Computed values

Crystal & Space group & Case & Theory & Remark & Ionization potential [eV] \\
\hline
HgZn₂SeTe₂ (11-20) surface & P3m1, No. 156 & 8.6-Å-thick slab & DFT (PBEsol) & - & 5.23 \\
SnSi₅ (11-20) surface & P3m1, No. 156 & 8.0 Å thick hydrogen-passivated film & DFT (PBE) & - & 4.71 \\
θ-Al₂O₃ (001) surface & C2/m, No. 12 & 5.5-Å-thick slab & DFT (PBE) & - & 6.80 \\
CdSe & - & (110) film, approximately 9 Å thick, with S on the outermost Se sites & DFT (PBEsol) & - & 5.85 \\
wurtzite InN (11-20) surface & P6₃mc, No. 186 & 5.3-Å-thick slab & DFT (PBEsol) & - & 5.24 \\
AsPTe₃ & - & sheet & revPBE+D3(BJ) & - & 4.41 \\
thortveitite-type Sc₂Si₂O₇ (110) surface & - & 5.1-Å-thick slab & DFT (PBE) & - & 7.06 \\
Sb2Se2Te & - & sheet & PBE+D3 & - & 5.50 \\
InGa₂Se₃ & - & sheet & DFT (PBEsol) & doubtful & 5.82 \\
Zn₃S₂Se (010) surface & Cc, No. 9 & 5.7-Å-thick slab & DFT (LDA) & - & 6.06 \\
Bi3SbTe6 & Cm & sheet, 2 layers & PBE+D3(BJ) & doubtful & 4.87 \\
Sn₂S₃Se (110) surface & Imm2, No. 44 & 10.5-Å-thick slab & DFT (PBEsol) & - & 5.87 \\